Computed values

Boltzmann equation in r²SCAN+U predicts that orthorhombic ScWO$_{4}$ [Cmmm] has a relative contribution of phonon coherences to the lattice thermal conductivity at 300 K (BTE, r2SCAN+U) of 1.62 % and a mean relative phonon linewidth at 300 K (BTE, r2SCAN+U) of 1.62 %.

Boltzmann equation in r²SCAN+U predicts that orthorhombic Sc$_{2}$TiO$_{5}$ [Cmc2$_{1}$] has a relative contribution of phonon coherences to the lattice thermal conductivity at 300 K (BTE, r2SCAN+U) of 6.48 %, a κ$_{L}$,max/κ$_{L}$,min at 300 K from the r²SCAN+U phonon BTE of 1.22, a κ$_{lat}$ along the lowest-conductivity axis (T = 300 K, BTE, r²SCAN+U) of 8.36 W/mK, a mean relative phonon linewidth at 300 K (BTE, r2SCAN+U) of 2.12 % and an orientation-averaged phonon thermal conductivity at T = 300 K from r²SCAN+U Boltzmann transport calculations of 9.58 W/mK.

Boltzmann equation in r²SCAN+U gives inverse trirutile Cr$_{2}$WO$_{6}$ [P4$_{2}$/mnm] a relative contribution of phonon coherences to the lattice thermal conductivity at 300 K (BTE, r2SCAN+U) of 1.00 % and a mean relative phonon linewidth at 300 K (BTE, r2SCAN+U) of 0.80 %.

Boltzmann equation in r²SCAN+U gives MnCrTi(PO4)3 [R3c] a relative contribution of phonon coherences to the lattice thermal conductivity at 300 K (BTE, r2SCAN+U) of 24.36 % and an average frequency-normalised phonon broadening at 300 K at the r2SCAN+U level of 2.7 %.

Boltzmann equation in r²SCAN+U predicts that orthorhombic MgVO$_{3}$ [Cmcm] has a relative contribution of phonon coherences to the lattice thermal conductivity at 300 K (BTE, r2SCAN+U) of 2.51 % and an average frequency-normalised phonon broadening at 300 K at the r2SCAN+U level of 1.7 %.

Boltzmann equation in r²SCAN+U predicts that monoclinic CrNbO$_{4}$ [C2/m] has a relative contribution of phonon coherences to the lattice thermal conductivity at 300 K (BTE, r2SCAN+U) of 1.46 % and a mean relative phonon linewidth at 300 K (BTE, r2SCAN+U) of 0.93 %.

Boltzmann equation in r²SCAN+U predicts that tetragonal Sc$_{2}$MoO$_{6}$ [P4$_{2}$/mnm] has a relative contribution of phonon coherences to the lattice thermal conductivity at 300 K (BTE, r2SCAN+U) of 11.00 %, a κ$_{L}$,max/κ$_{L}$,min at 300 K from the r²SCAN+U phonon BTE of 1.02, a κ$_{lat}$ along the lowest-conductivity axis (T = 300 K, BTE, r²SCAN+U) of 7.35 W/mK, a mean relative phonon linewidth at 300 K (BTE, r2SCAN+U) of 3.60 % and an orientation-averaged phonon thermal conductivity at T = 300 K from r²SCAN+U Boltzmann transport calculations of 7.40 W/mK.

Boltzmann equation in r²SCAN+U predicts that monoclinic Na$_{4}$CuO$_{3}$ [Cc] has a relative contribution of phonon coherences to the lattice thermal conductivity at 300 K (BTE, r2SCAN+U) of 51.00 % and a mean relative phonon linewidth at 300 K (BTE, r2SCAN+U) of 7.30 %.

Boltzmann equation in r²SCAN+U predicts that monoclinic BiNi$_{2}$BP$_{2}$O$_{10}$ [P2$_{1}$/m] has a relative contribution of phonon coherences to the lattice thermal conductivity at 300 K (BTE, r2SCAN+U) of 12.25 % and a mean relative phonon linewidth at 300 K (BTE, r2SCAN+U) of 2.26 %.

Boltzmann equation in r²SCAN+U gives triclinic Cu$_{4}$Mo$_{5}$O$_{17}$ [P-1] a relative contribution of phonon coherences to the lattice thermal conductivity at 300 K (BTE, r2SCAN+U) of 41.00 % and an average frequency-normalised phonon broadening at 300 K at the r2SCAN+U level of 5.5 %.

Boltzmann equation in r²SCAN+U gives monoclinic Co(VO)$_{2}$(PO$_{4}$)$_{2}$ [P2$_{1}$/c] a relative contribution of phonon coherences to the lattice thermal conductivity at 300 K (BTE, r2SCAN+U) of 8.71 % and a mean relative phonon linewidth at 300 K (BTE, r2SCAN+U) of 1.65 %.

Boltzmann equation in r²SCAN+U gives Ca2V3O8 [C2/m] a relative contribution of phonon coherences to the lattice thermal conductivity at 300 K (BTE, r2SCAN+U) of 10.06 % and a mean relative phonon linewidth at 300 K (BTE, r2SCAN+U) of 3.50 %.